{"formula": "Pt(CH3)2(cod)(g) + SiCl4(g) → Pt(CH3)(cod)Cl(g) + SiCl3CH3(g)", "case": "cod: 1,5-cyclooctadiene", "xc": "r2SCAN-D4//ωB97X-D3(BJ)", "remark": "not checked against measurements", "heat of reaction ΔH at 298 K [kJ mol⁻¹]": -53.5}
{"formula": "gas-phase conversion of PtCl2(CO)2 to Pt(PH2)Cl(CO)2 via protonolysis by PH3 with release of HCl", "xc": "r2SCAN-D4//ωB97X-D3(BJ)", "remark": "the same calculation in ωB97M-V missed its lab check on transition metals' reaction enthalpies", "heat of reaction ΔH at 298 K [kJ mol⁻¹]": -2.4}
{"formula": "gas-phase conversion of Mo(CH3O)F5 to Mo(CH3O)2F4 via protonolysis by CH3OH with release of HF", "xc": "PBE0-D3(BJ)//ωB97X-D3(BJ)", "remark": "the same calculation in ωB97M-V missed its lab check on transition metals' reaction enthalpies", "heat of reaction ΔH at 298 K [kJ mol⁻¹]": -26.5}
{"formula": "vapor-phase ligand metathesis of HfH2(CH3O)2 with SiH4 giving HfH3(CH3O) and SiH3OCH3", "xc": "PW6B95-D3(BJ)//ωB97X-D3(BJ)", "remark": "not checked against measurements", "heat of reaction ΔH at 298 K [kJ mol⁻¹]": 124.1}
{"formula": "gas-phase ligand exchange Ir(Me-amd)(CO)2 + Al(CH3)3 → Ir(CH3)(CO)2 + Al(Me-amd)(CH3)2", "case": "Me-amd: N,N'-dimethylacetamidinate", "xc": "ωB97M-V//ωB97X-D3(BJ)", "remark": "not checked against measurements", "heat of reaction ΔH at 298 K [kJ mol⁻¹]": 28.0, "Gibbs free energy of reaction at 100 °C and 1 bar [kJ mol⁻¹]": 25.5, "Gibbs free energy of reaction at 200 °C and 1 bar [kJ mol⁻¹]": 23.9, "Gibbs free energy of reaction at 300 °C and 1 bar [kJ mol⁻¹]": 22.0, "Gibbs free energy of reaction at 400 °C and 1 bar [kJ mol⁻¹]": 20.0}
{"formula": "gas-phase protolysis Ti(N(CH3)2)2Cl2 + HI → Ti(N(CH3)2)Cl2I + HN(CH3)2", "xc": "PBE0-D3(BJ)//ωB97X-D3(BJ)", "remark": "the same calculation in ωB97M-V missed its lab check on transition metals' reaction enthalpies", "heat of reaction ΔH at 298 K [kJ mol⁻¹]": -43.6}
{"formula": "vapor-phase ligand metathesis of ScBr3 with In(CH3)3 giving Sc(CH3)Br2 and In(CH3)2Br", "xc": "CCSD(T)//ωB97X-D3(BJ)", "remark": "not checked against measurements", "heat of reaction ΔH at 298 K [kJ mol⁻¹]": 43.8}
{"formula": "gas-phase conversion of Ta(OH)2F3 to Ta(OH)3F2 via protonolysis by H2O with release of HF", "xc": "CCSD(T)//ωB97X-D3(BJ)", "remark": "the same calculation in ωB97M-V missed its lab check on transition metals' reaction enthalpies", "heat of reaction ΔH at 298 K [kJ mol⁻¹]": 34.4}
{"formula": "formation of SiCl(CH2)(CH3)2 and OH from SiCl(CH3)3 and a free O atom via gas-phase abstraction", "xc": "r2SCAN-D4//ωB97X-D3(BJ)", "heat of reaction ΔH at 298 K [kJ mol⁻¹]": -27.2}
{"formula": "gas-phase silylation Ti(CH3)2Cp2 + SiH4 → Ti(SiH3)(CH3)2Cp + CpH", "xc": "r2SCAN-D4//ωB97X-D3(BJ)", "remark": "not checked against measurements", "heat of reaction ΔH at 298 K [kJ mol⁻¹]": 165.7}
{"formula": "gas-phase conversion of WH2(O)F2 to WH3(O)F via protonolysis by H2 with release of HF", "xc": "r2SCAN-D4//ωB97X-D3(BJ)", "remark": "the same calculation in ωB97M-V missed its lab check on transition metals' reaction enthalpies", "heat of reaction ΔH at 298 K [kJ mol⁻¹]": 98.2}
{"formula": "formation of Hf(CH3O)3(HCHO) and HCl from Hf(CH3O)4 and a free Cl atom via gas-phase abstraction", "xc": "PBE0-D3(BJ)//ωB97X-D3(BJ)", "remark": "the same calculation in ωB97M-V missed its lab check on transition metals' reaction enthalpies", "heat of reaction ΔH at 298 K [kJ mol⁻¹]": -44.9}